AlCdCuTe₃ (space group #8)
functional: r²SCAN
shear modulus: 21 GPa
elastic modulus (E): 56 GPa

MgAg₂SiSe₄ (space group #7)
functional: r²SCAN+rVV10
shear modulus: 13 GPa
elastic modulus (E): 37 GPa

Ag2W2O7 (space group P-1)
functional: r²SCAN
shear modulus: 24 GPa
elastic modulus (E): 65 GPa

NdMg (space group Pm-3m)
functional: r²SCAN+rVV10
shear modulus: 24 GPa
elastic modulus (E): 59 GPa

L10 PtNi (space group #123)
functional: r²SCAN+rVV10
shear modulus: 105 GPa
elastic modulus (E): 276 GPa

CrLaOSe₂ (space group #62)
functional: r²SCAN
shear modulus: 45 GPa
elastic modulus (E): 114 GPa

GaDy (space group #63)
functional: r²SCAN
shear modulus: 48 GPa
elastic modulus (E): 118 GPa

InCuBaF₇ (space group #14)
functional: r²SCAN+U
shear modulus: 19 GPa
elastic modulus (E): 52 GPa

Al₂Zn (space group #164)
functional: r²SCAN
shear modulus: 30 GPa
elastic modulus (E): 81 GPa

Ga3AlN4 (space group Pmn21)
functional: r²SCAN
shear modulus: 118 GPa
elastic modulus (E): 297 GPa

BiTaO4 (space group I41/amd)
functional: r²SCAN+rVV10
shear modulus: 35 GPa
elastic modulus (E): 97 GPa

Ir₂Zr₃Dy (space group #227)
functional: r²SCAN
shear modulus: 32 GPa
elastic modulus (E): 87 GPa

In₅Au₂Mg₄ (space group #10)
functional: r²SCAN
shear modulus: 23 GPa
elastic modulus (E): 60 GPa

GaNaTe₂ (space group #122)
functional: r²SCAN
shear modulus: 7 GPa
elastic modulus (E): 19 GPa

α-AlLi₃H₆
functional: r²SCAN+rVV10
shear modulus: 26 GPa
elastic modulus (E): 64 GPa

CuMoTi₂ (space group #225)
functional: r²SCAN
shear modulus: 66 GPa
elastic modulus (E): 175 GPa